First-principles data

r2SCAN on r2SCAN+rVV10 geometries gives a surface Al atom (bonded to 5 O; 0.7 Å below the adsorbate-free surface's top heavy atom) beside intact adsorbed SnCl4 on pristine (0001) facet of α-phase Al$_2$O$_3$ (at a coverage of 0.73/nm²) (remark: partly dissociated, with a bond stretched by over 18%; at best metastable, as a reacted form is lower) a Bader charge of Al (ground state) of 2.48 e and a Bader charge of Al (with the core hole, counting its charge) of 2.92 e.